DFT results

| Formula | Symmetry | Method | G<sub>Hill</sub> [GPa] | VRH Young's modulus [GPa] | Elastic stiffness constant C<sub>11</sub> [GPa] | Elastic stiffness constant C<sub>12</sub> [GPa] | Elastic stiffness constant C<sub>13</sub> [GPa] | Elastic stiffness constant C<sub>33</sub> [GPa] |
|---|---|---|---|---|---|---|---|---|
| TaPd<sub>2</sub>Al | P6<sub>3</sub>/mmc | PET-OMAD-S (machine-learned potential) | 74.24 | 196.8 | 285.2 | 146.9 | 114.7 | 370.5 |